## Nb2HfC3 [Immm]
r²SCAN results
cell volume per atom: 11.6 A^3/atom

## MgCu2O4 [I41/amd]
r²SCAN results
cell volume per atom: 11.2 A^3/atom

## TiYBa2O6 [Fm-3m]
r²SCAN results
cell volume per atom: 14.8 A^3/atom

## Sn4Ni2La3 [C2/m]
r²SCAN results
cell volume per atom: 25.4 A^3/atom

## Sr3P [R-3m]
r2SCAN+rVV10 results
cell volume per atom: 45.8 A^3/atom

## Al4Au3Y2Si2 [Cmmm]
r²SCAN results
cell volume per atom: 19.0 A^3/atom

## CaPuO4 [R-3m]
r2SCAN+U results
cell volume per atom: 12.6 A^3/atom

## Ag2YTe3 [C2/m]
r2SCAN+rVV10 results
cell volume per atom: 29.5 A^3/atom